Calculated properties

| Compound | Case | Theory | Remark | Result |
|---|---|---|---|---|
| otherwise H-covered Si(110) | band of the bend of SiH bonded to two Cl and Ge (the higher in wavenumber of 2 such; one mode per cell) at the reacting site after the step SiH2Cl2(g) → SiHCl2* + H* (at two bonded surface atoms (bare Ge and bare Ge)), 1.3 nm² cell | DFT-PBEsol | not checked against measurements; the product may have lower forms; rough, from few k-points | IR intensity per cell summed over both in-plane directions 70 km/mol |
| α-cristobalite SiO<sub>2</sub>(101) slab bearing 4.9 single silanols (≡Si-OH) per square nanometer of surface | band of the N-C stretch of CH3 bonded to N (mixed with the skeletal bend at Hf bonded to three N and two O; N-C stretch of CH2 bonded to C and N; one mode per cell) at the reacting site after the step O-H* + Hf(NEtMe)4 → O-Hf(NEtMe)3* + HNEtMe, 1.6 nm² cell | r²SCAN+rVV10 | not checked against measurements; the product may have lower forms | infrared intensity per cell for polarization perpendicular to the surface 13 km/mol |